[ωB97M-V//r2SCAN+rVV10] a-HfO2 with an OH site density of 6.7 sites/nm², reaction [C3H7O]* + HfCl4 → Cl* + [C3H7O]HfCl3 at a full inhibitor layer of isopropanol (bound by iPrOH + OH* → C3H7O* + H2O; 5.0 per nm²), A = 1.19 nm² per cell (remark: not checked against measurements; one patch of a glass that a learned potential made; other bonds change too): reaction energy (from the separated reactants to the adsorbed products) = -0.68 eV, reaction energy (from the separated reactants to the separated products) = 0.18 eV
[transition-state theory on optB88-vdW//r2SCAN+rVV10] bare TiN(100), reaction MoCl5 → MoCl4* + Cl* at a full inhibitor layer of CF3C2H4SH (bound by CF3C2H4SH → C3H4SF3* + ½ H2; 5.6 per nm²), less one molecule per cell,, 1.78 nm² cell, gas at 10 Pa (remark: not checked against measurements; a product has no bond to the surface, and might desorb; its electronic state is in doubt; the product can fall back, so it assumes a further step that takes 1 s; with estimated vibrations): log10 of the net rate per site in s⁻¹, ignoring competing reactions (250 °C) = -10.6, log10 of the net rate per site in s⁻¹, ignoring competing reactions (400 °C) = -8.8, log10 of the net rate per site in s⁻¹, ignoring competing reactions (550 °C) = -9.4
[transition-state theory on optB88-vdW//r2SCAN+rVV10] W (110), bare, reaction Hf(NMe2)4 → C8H23HfN4* + H* (by C-H scission; Hf(NMe2)4 = tetrakis(dimethylamido)hafnium) at a full inhibitor layer of pentanenitrile (bound by BuCN → C5H8N* + ½ H2; 2.7 per nm²), cell footprint 1.48 nm², gas pressure set to 10 Pa (remark: not checked against measurements; with estimated vibrations): Arrhenius activation energy of the reaction from the adsorbed state (250 °C) = 0.94 eV, log10 of the rate constant of the reaction from the adsorbed state in s⁻¹ (250 °C) = -0.6, log10 of the reaction probability per collision (250 °C) = -10.4
[transition-state theory on r2SCAN+rVV10] amorphous SiO2 with 4.1 OH per nm², reaction O-[C3H9Si]* + Ru(EtCp)(NC4H4) → O-Ru(NC4H4)* + [C3H9Si]EtCp (Ru(EtCp)(NC4H4) = (ethylcyclopentadienyl)(pyrrolyl)ruthenium) at a full inhibitor layer of (dimethylamino)trimethylsilane (bound by SiMe3(NMe2) + H* → SiC3H9* + C2H7N; 2.8 per nm²), 1.45 nm² cell, gas at 10 Pa (remark: not checked against measurements; from a constrained structure, not a true saddle; one patch of a glass that a learned potential made; the final products' energy is unknown; the slab has a lower form; with estimated vibrations): log10 of the net rate per site in s⁻¹, ignoring competing reactions (150 °C) = -49.2, log10 of the net rate per site in s⁻¹, ignoring competing reactions (250 °C) = -40.2, log10 of the net rate per site in s⁻¹, ignoring competing reactions (350 °C) = -34.1
[transition-state theory on rev-vdW-DF2//r2SCAN+rVV10] bare Cu(111), reaction [C4H9S]* + Cu(hfac)2 → hfac* + [C4H9S]Cu(hfac) (Cu(hfac)2 = bis(hexafluoroacetylacetonato)copper) at a full inhibitor layer of butanethiol (bound by BuSH → C4H9S* + ½ H2; 6.1 per nm²), less one molecule per cell,, 1.48 nm² cell, gas at 10 Pa (remark: not checked against measurements; a surface atom is drawn up, over an unknown barrier; from a constrained structure, not a true saddle; the adsorbed precursor is ionized, so this holds only at about one per cell; with estimated vibrations): Arrhenius activation energy of the reaction from the adsorbed state (250 °C) = 2.46 eV, log10 of the rate constant of the reaction from the adsorbed state in s⁻¹ (250 °C) = -9.7
[optB88-vdW//r2SCAN+rVV10] wz-CoO(0001) with 5.7 bridging OH nm⁻², as a model of the native oxide on cobalt, reaction Si(nPr)(OMe)3 → Si(nPr)(OMe)2* + OMe* (Si(nPr)(OMe)3 = trimethoxy(propyl)silane), A = 1.40 nm² per cell (remark: r2SCAN+rVV10 missed its lab check on barriers; a higher saddle may lie on the way; a lower path may exist; includes a rearrangement of the surface; this method nearly closes the oxide's gap): activation barrier (from the adsorbed state) = 0.69 eV
[transition-state theory on optB88-vdW//r2SCAN+rVV10] bare Ru(0001), reaction C3H7O* + H2 → iPrOH + H* at a full inhibitor layer of isopropanol (bound by iPrOH → C3H7O* + ½ H2; 3.8 per nm²), 1.57 nm² cell, gas at 10 Pa (remark: r2SCAN+rVV10 missed its lab check on layers' densities and losses): Arrhenius activation energy of desorption of the gaseous product (250 °C) = 0.65 eV, log10 of the rate constant of desorption of the gaseous product in s⁻¹ (250 °C) = 10.7